Computed values

Calculations on a neutral Cd-on-Zn antisite defect (CdZn) (site 1 of 2) in cadmium zinc telluride (CdZn2Te3) in C222_1, No. 20 (24-atom cell, from the pure elements) with HSE06 hybrid DFT (remark: doubtful: it includes the strain energy of another functional's geometry) yield a defect formation enthalpy ΔH_f of 0.16 eV.
Calculations on CdSSe2TeZn3 in Ima2, No. 46 with HSE06 hybrid DFT yield an average volume per atom of 25.1 Å³/atom.
With DFT (PBEsol), we obtain for Th2Tl2Au2SeS5 in Amm2 (remark: doubtful) a conduction-band effective mass of 0.67 m0.
With vdW-DF3-opt1, we obtain for a (100)-oriented surface of titanium rhodium silicide (Ti2RhSi2) in P4/mbm, No. 127 (12.2 Å film) a work function φ of 4.30 eV.
Calculations on the Mn-Co compound Mn3Co2 in C2/c, No. 15 with optPBE-vdW yield a near-Fermi-level density of states (DOS, window half-width ≈ 0.2 eV) of 1.383 states/eV per atom.
With DFT (PBEsol), we obtain for Zr2CuAg3Si4 in C222 (remark: doubtful: it relaxed to a cell whose proportions differ from the given one's by over 8%) an average volume per atom of 16.0 Å³/atom.
Calculations on the (110) surface of W2MoCo3 in Pmm2 (8.5 Å film) with HSE06 hybrid DFT yield a near-Fermi-level density of states (DOS, window half-width ≈ 0.2 eV) of 0.766 states/eV per atom.
With r2SCAN+rVV10, we obtain for a (11-20)-oriented surface of Hf-Au-In compound HfAuIn in P-6m2, No. 187 (7.0 Å film) a surface formation energy of 1.60 J m-2.
With PET-MAD-S 1.6 (machine-learned potential), we obtain for Cu3AuInSb in R3m a polycrystalline shear modulus in the Voigt-Reuss-Hill approximation of 15.70 GPa, a Hill-averaged Young's modulus of 43.97 GPa, a highest Gamma-point phonon wavenumber of the calculated cell of 234.2 1/cm, an isotropic Poisson ratio (VRH) of 0.400, a longitudinal wave velocity of the polycrystalline aggregate of 3.039 km/s and a polycrystalline transverse sound velocity of 1.241 km/s.
Calculations on a neutral Fe vacancy (site 2 of 2) in MnFe6Ga in P-6m2 (24-atom cell) with r2SCAN+rVV10 yield a near-Fermi-level density of states (DOS, window half-width ≈ 0.4 eV) of 0.667 states/eV per atom, a spin polarization near E_F of -50.36 %, a cell spin magnetic moment of 57.32 μ_B and a largest on-site spin moment of 3.912 μ_B.
With DFT (PBEsol), we obtain for a (001)-oriented surface of nickel bismuth selenide (NiBiSe) in P2_13, No. 198 (9.2 Å film) a surface formation energy of 0.58 J m-2.
Calculations on a neutral missing B atom (VB) in AlBN2 in P3m1, No. 156 (36-atom cell) with PBEsol+D3(BJ) (remark: doubtful: the moment doesn't fit the electron count, so bands are partly filled on this k-mesh) yield a cell spin magnetic moment of 1.222 μ_B and a largest on-site spin moment of 0.142 μ_B.